First-principles data

* PaRu3H (space group No. 221): DFT-r2SCAN field gradient Vzz (Pa) 0.00 ×10²¹ V/m², field gradient Vzz (Ru) -5.52 ×10²¹ V/m², field gradient's asymmetry (Ru) 0.00, quadrupole coupling size (Ru) 61.4 MHz, highest NQR line (Ru) 18.4 MHz, field gradient Vzz (H) 0.00 ×10²¹ V/m²
* LaMn6Ge6 (space group Immm): DFT-r2SCAN field gradient Vzz (La) -0.92 ×10²¹ V/m², field gradient's asymmetry (La) 0.64, quadrupole coupling size (La) 4.56 MHz, highest NQR line (La) 0.936 MHz
* ScTi5 (space group No. 15): DFT-r2SCAN field gradient Vzz (Sc) -1.89 ×10²¹ V/m², field gradient's asymmetry (Sc) 0.12, quadrupole coupling size (Sc) 10.1 MHz, highest NQR line (Sc) 2.15 MHz
* TiW5 (space group No. 65): DFT-r2SCAN field gradient Vzz (Ti) 0.55 ×10²¹ V/m², field gradient's asymmetry (Ti) 0.16, quadrupole coupling size (Ti) 3.26 MHz, highest NQR line (Ti) 0.697 MHz